Computed values

crystal; symmetry; functional; result
PdNiCaBa2; C2/m; r²SCAN; "mass density 4.79 g/cm³; formation energy with respect to competing phases 102 meV/atom; cohesive energy of the solid 3.21 eV/atom; electronic density of states at the Fermi level N(EF) 0.60 per eV per atom"
Mg3AuAl2; Pmma; GGA-PBEsol; "mass density 4.90 g/cm³; electronic density of states at the Fermi level N(EF) 0.36 per eV per atom"